Crystal; Space group; System; Theory; Remark; Calculated band-gap energy [eV]
In₅GaAs₃Sb₃; Pmm2, #25; +1.2% uniaxial strain along [100]; HSE06; -; 0.18
WZrCaO₆; P312, #149; -; LDA (VWN); -; 3.41
Ge₃SnC₄; Pm, #6; -; LAK; -; 0.00
AlInTi₂; P4/mmm, #123; -; HSE06; -; 0.00
Al₃GaSbPAs₂; Imm2, #44; Imm2 order with 50% unlike pairs; HSE06; -; 1.23
RuTi₆TeSe; P-62c, #190; -; HSE06; -; 0.00
Ni₄PdCoFe₂; P4/mmm, #123; -; r2SCAN; -; 0.00
MgNbFe2; Fm-3m; -; HSE06; -; 0.00
C₉H₈BrNS; P-1, #2; -; HSE06+D3(BJ); -; 2.91
Lu3O; P63/mcm; -1.6% biaxial strain in the (10-10) plane; HSE06; -; 0.00
NiTeMoO₆; P2₁2₁2, #18; -; evGW@r²SCAN; not the ground state; 4.97
C₁₆H₄₈Ge₄Ga₂P₂; P-1, #2; -; BLYP+D3(BJ); -; 4.09